compound  case  functional  remark  result
non-crystalline Ga-Zn oxide of metal composition Ga:Zn = 1:2  Ga atom (with a share of the trapped electrons; neighbours O at 1.92, 1.92 and 1.97 Å; nearest metal Zn at 2.57 Å; 1.65 Å from the defect) at an O vacancy (charge 0; the missing O was bonded to 1 Ga and 3 Zn; nearest metals Zn at 1.5 Å, Ga at 1.7 Å, Zn at 2.0 Å, Zn at 3.1 Å and Zn at 3.2 Å)  HSE06 ΔSCF on r²SCAN geometries  not checked against measurements; a learned potential made the glass  core-level Ga 2p binding-energy shift (relative to its element's mean in the defect-free film) -0.51 eV
reaction Ru(Me-amd)2(CO)2* → Ru(CH3NC(CH2)NCH3)(Me-amd)(CO)2* + H* on Ru(10-11)  Me-amd: N,N'-dimethylacetamidinate  optB88-vdW//rev-vdW-DF2  the same calculation in rev-vdW-DF2 missed its lab check  activation barrier from the adsorbed reactant 0.41 eV; energy of the transition state relative to the gas-phase reactant -4.80 eV